As measured, Cu (phase not stated) has a work function of 4.65 eV (polycrystal or average over low-index faces). We ran LDA on the 9R Cu (10-11) surface (10.8 Å thin film) and found that its work function is 5.05 eV. When the Sc4Rh5In (101) surface [P4/mmm] (12.6 Å thin film) is calculated with HISS, the work function is 3.26 eV. We ran HSE03 on the La4In2O (100) surface [I4/mmm] (7.3 Å thin film) and found that its work function is 2.68 eV. When the RuBiAs (010) surface [P21/c] (6.4 Å thin film) is calculated with r2SCAN+SOC, the work function is 4.41 eV. We ran r2SCAN+D3(BJ)-ATM on the SrCd2 (110) surface [Imma] (8.5 Å thin film) and found that its work function is 3.03 eV. When a (100) film of RuRh8 (about 8 Å thick ({110} on the underlying cubic axes)) is calculated with HSEsol, the work function is 4.37 eV. When the CaLa2Zn (010) surface [Immm] (10.8 Å thin film) is calculated with HSE03, the work function is 2.77 eV. When a thin (010)-oriented layer of Co2Pt2NiAl (approximately 7 Å thick, indexed in the unit cell of the ordered structure) is calculated with HSE (remark: doubtful), the work function is 4.56 eV. When the Mn2Pt6Ni (001) surface [Fmmm] (5.8 Å thin film) is calculated with HSE (remark: not the ground state; doubtful), the work function is 4.98 eV. We ran r²SCAN on the Pd5Ni (10-10) surface [R32] (5.4 Å thin film) and found that its work function is 4.77 eV. When the SrCa2Zn3 (110) surface [P4/mmm] (7.8 Å thin film) is calculated with vdW-DF3-opt2, the work function is 3.24 eV. When the ScNi2B2C (100) surface [I4/mmm] (8.4 Å thin film) is calculated with vdW-DF3-opt2, the work function is 4.63 eV. We ran GGA-PBEsol on the RuGa2 (001) surface [Fddd] (13.0 Å thin film) and found that its work function is 4.48 eV. We ran GGA-PBEsol on the TiNb3CN3 (11-20) surface [R3m] (6.2 Å thin film) and found that its work function is 3.65 eV. When the Ti4NbN4 (100) surface [I4/m] (10.0 Å thin film) is calculated with r2SCAN+rVV10, the work function is 2.92 eV. When the (0001) surface of BaMo3Se3 [P63/m] (11.2 Å film) is calculated with vdW-DF3-opt1, the work function is 3.42 eV.